Calculated properties

With an optimally tuned hybrid with spin-orbit coupling, we obtain for Ca(SH)I [P63mc] a calculated band-gap energy of 6.11 eV.
Calculations on NbMoS4 [R3m] with rev-vdW-DF2 yield a calculated band-gap energy of 0.00 eV.
With r2SCAN+rVV10, we obtain for Ac2PtSe [R-3m] a calculated band-gap energy of 0.00 eV.
With r2SCANh, we obtain for LaRbO₂ [R3̄m] a calculated band-gap energy of 4.65 eV.